## TaPtSe3Te (Cm), sheet, 1 layer
rVV10 results
remark: doubtful
work function: 4.52 eV